DFT results

## Sr2LaBiO6 (space group P4/mmm)
DFT (PBEsol) results
formation energy from the elements: -2.15 eV atom⁻¹

## Sc2InN3 (space group P-3m1)
DFT (PBE) results
formation energy from the elements: -1.14 eV atom⁻¹

## LaYGa2O6 (space group R32)
DFT (PBE) results
remark: doubtful: it includes the strain energy of another functional's geometry
formation energy from the elements: -2.61 eV atom⁻¹

## Cu2InScO4 (space group P-3m1)
r2SCAN meta-GGA results
formation energy from the elements: -1.96 eV atom⁻¹

## ordered Pt2Ge1.5Si1.5 (space group P-6m2)
DFT (PBE) results
formation energy from the elements: -0.42 eV atom⁻¹

## PdSe (space group P4_2/m)
SevenNet-l3i5 (machine-learned potential) results
formation energy from the elements: -0.33 eV atom⁻¹

## ordered Nb0.5Ta0.5 (space group P4/mmm)
DFT-LDA results
formation energy from the elements: 0.17 eV atom⁻¹

## CrTa2VO8 (space group Cmmm)
PBE+U results
formation energy from the elements: -2.97 eV atom⁻¹

## RbNaBeF4 (space group P6_3)
MS2 results
remark: doubtful: it includes the strain energy of another functional's geometry
formation energy from the elements: -3.02 eV atom⁻¹

## SnGeBi2Te5 (space group R3m)
optB88-vdW results
formation energy from the elements: -0.22 eV atom⁻¹

## AlGa3N2Sb2 (space group Cm)
WC results
remark: doubtful: it includes the strain energy of another functional's geometry
formation energy from the elements: -0.08 eV atom⁻¹

## Si2GeP4 (space group P21/m)
MACE-MPA-0 (machine-learned potential) results
formation energy from the elements: 0.09 eV atom⁻¹

## In2Ga3AlN6 (space group Cm)
MACE-MPA-0 (machine-learned potential) results
formation energy from the elements: -0.42 eV atom⁻¹

## K2PbPBr (space group Cmmm)
r2SCAN meta-GGA results
formation energy from the elements: -0.72 eV atom⁻¹

## InAlPAs (space group P3m1)
PET-MAD-S 1.6+D3(BJ) (machine-learned potential) results
formation energy from the elements: -0.46 eV atom⁻¹

## WRe (space group Cmmm)
MACE-MPA-0 (machine-learned potential) results
formation energy from the elements: 0.13 eV atom⁻¹